Task: estimate the RPBE ΔSCF on r2SCAN+rVV10 geometries result for a C atom (bonded to 2 N, and to O of the surface) of intact adsorbed 1,3-dimethylimidazol-2-ylidene on Ru(0001) with a quarter monolayer of atomic oxygen adsorbed at hcp hollows in a (2×2) arrangement (adsorbed at an areal density of 0.99/nm²) (remark: not checked against measurements; a bond of the surface opens).
Answer: core-level C 1s binding-energy shift (relative to C bonded to 2 N in gaseous IMe, after adding the adsorbate-free surface's work function) 2.73 eV

Task: estimate the r2SCAN ΔSCF on r2SCAN+rVV10 geometries result for a C atom (in C6H15InN; bonded to 3 H and N; one of 2 alike) of reacted (3-dimethylaminopropyl)dimethylindium (split into C6H15InN (on Cu) and CH3 (on Cu)) on uncovered (111) face of copper (adsorbed at an areal density of 1.14/nm²) (remark: not checked against measurements; other products may be lower).
Answer: core-level C 1s binding-energy shift (relative to C bonded to 3 H and N in gaseous InMe2(dmp), after adding the adsorbate-free surface's work function) -1.10 eV, initial-state part of the C 1s shift (relative to C bonded to 3 H and N in gaseous InMe2(dmp), after adding the adsorbate-free surface's work function) 0.90 eV and final-state (screening) part of the C 1s shift (relative to C bonded to 3 H and N in gaseous InMe2(dmp), after adding the adsorbate-free surface's work function) -2.00 eV

Q: What does PBEsol ΔSCF on r2SCAN+rVV10 geometries give for a C atom (in C6H16NSi; bonded to 3 H and C; one of 2 alike) of the adsorbed product of the step O-H* + SiMe3(NEt2) → O-SiMe2(NEt2)* + CH4 on amorphous SiO2 bearing 4.1 OH groups per square nanometer (adsorbed at an areal density of 0.69/nm²) (remark: not checked against measurements; one small patch, and a learned potential made the glass; the surface is metastable, as it has a lower form; the product may have lower forms)?
A: The core-level C 1s binding-energy shift (relative to C bonded to 3 H and C in gaseous SiMe3(NEt2)) is -0.22 eV.

Task: estimate the PBEsol ΔSCF on r2SCAN+rVV10 geometries result for a C atom (bonded to 3 H and Al, and to Hf of the surface) of intact adsorbed AlMe3 on amorphous HfO2 bearing 6.7 OH groups per square nanometer (adsorbed at an areal density of 0.84/nm²) (remark: not checked against measurements; one small patch, and a learned potential made the glass; a bond of the surface opens).
Answer: shift in C 1s binding energy from that of C bonded to 3 H and Al in gaseous trimethylaluminum (TMA) -1.14 eV